Task: estimate the r2SCAN+rVV10 result for an iridium adatom on zinc (0001) (remark: the adatom is metastable, as it's lower once it enters or rearranges the surface; the adatom is partly embedded, or the surface buckles under it).
Answer: nearest-neighbor Zn distance at the lowest-energy site 2.26 angstrom, height h at the preferred adsorption site, above the top atom of the clean surface 1.26 angstrom, Bader charge at the preferred adsorption site -0.92 e and abs(μ_spin) on the adatom (Hirshfeld, lowest site) 0.00 μ_B